## SrBa₃Au₄ (P3m1, trigonal)
PET-OMAD-S (machine-learned potential) results
energy of formation: -0.55 eV per atom